Computed values

crystal & symmetry & system & method & remark & result \\
\hline
magnesium zinc cadmium selenide MgZnCd$_{8}$Se$_{10}$ & Pm, no. 6 & - & TPSS & - & volume 28.7 Å³/atom \\
Al1 B2 N3(010) surface & Cm, no. 8 & thickness t = 7.9 Å & LDA & - & electron affinity 2.82 eV \\
Ge3Si3N8 & Cc & Sb substituting for Ge (site 2 of 3), 1 in 6 & BLYP & doubtful: it includes the strain energy of another functional's geometry & substitution energy 3.79 eV \\
hafnium titanium nitride Hf$_{3}$TiN$_{4}$ & P$\bar{1}$, no. 2 & Mo substituting for Hf (site 2 of 2), +1.5% (010) biaxial strain ({110} of the parent cubic lattice), 1 out of 12 replaced & revPBE & doubtful: it includes the strain energy of another functional's geometry & substitution energy 2.89 eV \\